According to DFT-r2SCAN, ordered SrCu2Sb0.5As1.5 (space group P-4m2, tetragonal) has a states at the Fermi level per eV per atom of its element (Sr 4d) of 0.15, a states at the Fermi level per eV per atom of its element (Cu 3d) of 0.16, a states at the Fermi level per eV per atom of its element (Sb 5s) of 0.047, a states at the Fermi level per eV per atom of its element (Sb 5p) of 0.41, a states at the Fermi level per eV per atom of its element (As 4s) of 0.024 and a states at the Fermi level per eV per atom of its element (As 4p) of 0.42.